According to PET-OMat-S (machine-learned potential), C1 Ge6 Si5 (P3m1, trigonal) (uniaxial strain ε = +0.75% along [0001]) has a ΔE vs. the undeformed cell of 0.552 meV/atom and a longitudinal stress in uniaxial tension (+) or compression (−) of 1.170 GPa.